When Sb at the coincidence interface of Mo(110) with β-Si3N4(0001) (one solute atom per 1.05 nm², matched at 15:2 surface cells, rotated by 19.5°, Si3N4 strained by 3.6% and 1.5%) is calculated with RPBE (remark: not checked against measurements; an idealized interface, with no sites tried inside the Si3N4), the segregation energy at the most stable site, relative to a substitutional site in bulk Mo (negative = favorable segregation) is -1.41 eV.
We ran r2SCAN meta-GGA on Hf at the Σ11 (332)[1-10] symmetric tilt grain boundary in bcc Mo (substituting for Mo 0.7 Å from the boundary plane, one solute atom per 0.93 nm²) (remark: this method missed its lab check) and found that its segregation energy from substitutional solution in bulk molybdenum (negative when the solute is bound) is 0.79 eV.